{"compound": "cubic BAs", "space_group": "No. 216", "system": "Hᵢ center, spin state with total moment 0 μB for defect charge +1 and 1 μB for defect charge 0", "method": "DFT-r2SCAN", "remark": "such values missed their lab check", "Franck–Condon shift dFC in charge state +1, from the geometry of charge state 0 [eV]": 0.16, "Huang–Rhys factor S for relaxation in charge state +1 from the geometry of charge state 0": 5.7, "effective vibrational energy ħΩ of the charge +1 state along the +1/0 configuration coordinate [meV]": 29, "Franck–Condon shift dFC in charge state 0, from the geometry of charge state +1 [eV]": 0.21, "Huang–Rhys factor S for relaxation in charge state 0 from the geometry of charge state +1": 6.7, "effective vibrational energy ħΩ of the charge 0 state along the +1/0 configuration coordinate [meV]": 31}
{"compound": "HfO2", "space_group": "Pca21", "system": "Si on Hf's site next to Si on Hf's site, charge -1, spin 1/2, about C1 symmetry, nucleus: O with 2 Si at 1.69 to 1.81 Å and 1 Hf at 2.53 Å, 1.69 Å from the atom with the most spin", "method": "DFT-HSE06", "remark": "this charge is never the stable one; the electron may be partly the host's own", "¹⁷O HFC principal value Aii (lowest in magnitude) [MHz]": -74.0, "principal component of A(¹⁷O) with the second-largest magnitude [MHz]": -75.4, "¹⁷O principal hyperfine coupling constant (largest in magnitude) [MHz]": -98.6, "core correction A1c to the ¹⁷O Fermi-contact hyperfine coupling [MHz]": 4.60}
{"compound": "a-In–Ga–Zn–O with cation ratio In:Ga:Zn = 2:3:1", "system": "O atom (bonded to 1 Ga and 2 Zn; to 1 In, 1 Ga and 2 Zn without the defect; 3.01 Å from the defect) at interstitial H (charge +1; as a hydroxyl; nearest metals Ga at 2.3 Å, Ga at 2.5 Å, Ga at 2.5 Å, Ga at 2.9 Å and Zn at 3.0 Å)", "method": "DFT-r2SCAN", "remark": "such values missed their lab check; a learned potential made the glass; includes a lasting rearrangement of the glass; the sign means little, as η is near 1", "C_Q (e²qQ/h) of ¹⁷O [MHz]": -3.09, "electric field gradient asymmetry parameter": 0.95}
{"compound": "Ga1 N1", "system": "Be_Ga-V_N associate, charge +1, spin 1/2, about C3v symmetry, nucleus: N with 1 Be at 1.71 Å and 3 Ga at 1.94 to 1.97 Å, 3.3 Å from the atom with the most spin, mean of 3 alike", "method": "DFT-HSE06", "remark": "this charge is never the stable one", "¹⁴N HFC principal value Aii (lowest in magnitude) [MHz]": 1.11, "¹⁴N principal hyperfine coupling constant (middle by magnitude) [MHz]": 1.12, "¹⁴N hyperfine A-tensor eigenvalue with the largest absolute value [MHz]": 2.18, "core contribution to A_iso(¹⁴N) [MHz]": -0.25}
{"compound": "Si monovacancy near the interface between Si₄O₅N₂ and Si(001)", "system": "Δz = 2.1 Å into Si from interface 1, site with coordination 4 (all Si)", "method": "HISS", "remark": "one site in one model; shallow levels aren't counted; a nearby site is lower; a lower state of another sort isn't counted; a broken-symmetry spin state", "q(EF = E_VBM), Si [e]": 1, "equilibrium defect charge for the Fermi level at EC of Si [e]": -1}
{"compound": "the reaction Al(CH3)3* → Al(CH3)2* + CH3* on Al-terminated RuAl(100) precovered with 3.1 (Cp) per nm²", "system": "1.61 nm² cell", "method": "harmonic transition-state theory on rev-vdW-DF2", "remark": "this method missed its lab check on clean surfaces' barriers; the barrier may be far too high, as the path may not begin at the reactant's lowest pose", "log10 k_fwd (s⁻¹) at 200 °C": -7.2, "log10 k_fwd (s⁻¹) at 300 °C": -4.3, "log10 k_fwd (s⁻¹) at 400 °C": -2.2, "base-10 logarithm of the reaction probability per incident gas molecule at 300 °C, if not blocked by the layer": -16.1}
{"compound": "AlH(CH₃)₂* → Al(CH₃)₂* + H* over Al-terminated Al₃Ta(110) in the presence of 8.6 CH₃O per nm²", "system": "surface cell area 1.4 nm²", "method": "RPBE//rev-vdW-DF2", "remark": "the layer has a lower arrangement that the search missed; the surface itself rearranges; the layer rearranges into a higher form than its reference, and a lower one may exist; the barrier may be too low, as DFT didn't follow the whole path; it binds differently on the clean surface", "ΔΔE_TS (covered − clean, each vs. gas phase) [eV]": 1.80}
{"compound": "a-In–Ga–Zn–O with cation ratio In:Ga:Zn = 4:1:1", "system": "O atom (of those within 4 Å) whose 1s level changes most at an O vacancy holding one H (charge +1)", "method": "HSE06 on r2SCAN geometries", "remark": "such values missed their lab check; a learned potential made the glass; some sites include a lasting rearrangement of the glass", "absolute value of C_Q(¹⁷O), averaged over the 3 sites with 3 In + 1 Zn coordination [MHz]": 2.25, "magnitude of the ¹⁷O quadrupole coupling constant C_Q (e²qQ/h), mean of 4 sites bonded to 4 In [MHz]": 2.12}
{"compound": "4H-SiC", "system": "Cl_C-Ga_Si associate, 4H polytype, charge 0, Cs symmetry, atom: the defect's Cl, with 3 Si and 1 Ga as neighbours", "method": "HSE06 at r2SCAN's lattice", "Einstein wavenumber ν̃_E in the stiffest direction with the remaining atoms held fixed (supercell of 96 sites, one k-point) [cm-1]": 309}
{"compound": "hydrogenated a-SiC containing 42 atom % H (Si₄₀C₄₄H₆₀ supercell)", "system": "reaction Si-C + HBr → Si-Br + H-C of one molecule with one Si-C bond, at one 1.88 Å bond picked as typical, with the attacked Si bonded to 3 C and 1 Si, and the leaving C to 2 H and 2 Si at angles of 101°, 113° and 116° to the bond", "method": "r2SCAN+rVV10", "remark": "the glass is a bond-switching model", "zero-point contribution to the precursor-state energy (referenced to the gas-phase molecule and pristine glass) [eV]": 0.08, "zero-point vibrational energy correction to the reaction energy (isolated molecule and bare glass as reactants) [eV]": 0.16}
{"compound": "hydroxylated wurtzite ZnO(0001) with a bridging OH density of 5.6 × 10¹⁴ cm⁻²", "system": "O atom (in C2H7O3Sn; bonded to C and Sn, and to Zn of the surface) of the adsorbed product of the step O-Sn(OMe)3* + H2O → O-Sn(OH)(OMe)2* + MeOH (earlier: Sn(OMe)4 monomer binds at O-H and loses OMe as MeOH), surface coverage 0.92 nm⁻²", "method": "HSE06 ΔSCF on r2SCAN+rVV10 geometries", "remark": "its lab check passed, but had no case like this; the slab has an unscreened polarization field; the slab's own field lowers the top's lines by roughly 0.2 eV against the substrate's; the product may have lower forms", "O 1s core-level binding energy (CLBE, from the surface's pre-adsorption vacuum level, aligned to one measured peak) [eV]": 534.88, "O 1s core-level shift with respect to the substrate line [eV]": 1.77}
{"compound": "stibnite Sb₂S₃", "system": "Ptᵢ center", "method": "DD-RSH-CAM", "remark": "a lower state may be missing; spin-orbit coupling matters here, and is left out; less sure for a partly filled d or f shell; this method missed its lab check", "(+4/+2) defect level above the top of the valence band [eV]": 0.63, "(+4/+2) defect level below the bottom of the conduction band [eV]": 1.18, "(+2/0) defect level above the top of the valence band [eV]": 0.65, "(+2/0) defect level below the bottom of the conduction band [eV]": 1.16, "(0/−2) defect level above the top of the valence band [eV]": 1.20, "(0/−2) defect level below the bottom of the conduction band [eV]": 0.61}